Computed values

Crystal	Symmetry	Case	Theory	Remark	Result
Cu2ZnSiSe4	Pmn21	As substituting for Zn, 1 in 4	r2SCAN	-	net spin magnetic moment per cell 1 μ_B; largest local magnetic moment (spin contribution) 0.370 μ_B
Gd2ZnO4	C2/m, no. 12	neutral Gd-site vacancy (V(Gd)) (site 2 of 2), 28-atom simulation cell	SOGGA	-	net spin magnetic moment per cell 46 μ_B; largest local magnetic moment (spin contribution) 6.749 μ_B
CrIr7	Fm-3m, no. 225	substitutional Co on the Cr site (Co(Cr)), 1 out of 4	HSE06	doubtful	net spin magnetic moment per cell 9.184 μ_B
Sc4InGa3N8	P3m1	neutral Ga vacancy (site 2 of 3), 48-atom cell	PBEsol	doubtful: the cell isn't fully relaxed	net spin magnetic moment per cell 1 μ_B; largest local magnetic moment (spin contribution) 0.373 μ_B
LiNbO3-type LiUO3	-	substitutional Na on the Li site (Na(Li)), 1 out of 8	PBEsol	-	net spin magnetic moment per cell 8 μ_B; largest local magnetic moment (spin contribution) 0.848 μ_B
trirutile Cr2WO6	-	neutral antisite W on the Cr sublattice (W(Cr)), 36-atom simulation cell	r2SCAN	not the ground state; doubtful: the moment doesn't fit the electron count, so bands are partly filled on this k-mesh	net spin magnetic moment per cell 20.28 μ_B; largest local magnetic moment (spin contribution) 2.578 μ_B
Mn(dca)2	P42/mnm, no. 136	substitutional B on the C site (B(C)), 12.5% B-doped	PBEsol+SOC	not the ground state	net spin magnetic moment per cell 8.997 μ_B; largest local magnetic moment (spin contribution) 4.420 μ_B; maximum absolute site-resolved orbital moment m_orb 0.027 μ_B
CsKNiC4N4	C2/c, no. 15	neutral N-site vacancy (V(N)) (site 1 of 2), 44-atom simulation cell	LDA	-	net spin magnetic moment per cell 1 μ_B; largest local magnetic moment (spin contribution) 0.546 μ_B